DFT results

clean α-Al2O3(0001) surface, surface Al atom (bonded to 6 O; 0.7 Å below the adsorbate-free surface's top heavy atom) beside reacted SF4 (split into F3S (on O) and F (on Al)), surface coverage 0.73 nm⁻²
functional: PBEsol ΔSCF on r²SCAN+rVV10 geometries
remark: its lab check passed, but had no case like this; its calibration, in a metal, may not carry over; other products may be lower
core-level Al 2p3/2 binding energy (from the vacuum level of the adsorbate-free surface, calibrated to one measured line): 78.34 eV

AlN(0001), with three F for every four top Al atoms, surface Al atom (bonded to F and 3 N; 1.7 Å below the adsorbate-free surface's top heavy atom; one of 2 alike) beside intact adsorbed MoO2Cl2, coverage 1.00 per nm²
functional: PBEsol ΔSCF on r²SCAN+rVV10 geometries
remark: its lab check passed, but had no case like this; the slab has an unscreened polarization field; the slab's own field lowers the top's lines by roughly 0.55 eV against the substrate's; its calibration, in a metal, may not carry over; a bond of the surface opens
core-level Al 2p3/2 binding energy (from the vacuum level of the adsorbate-free surface, calibrated to one measured line): 79.35 eV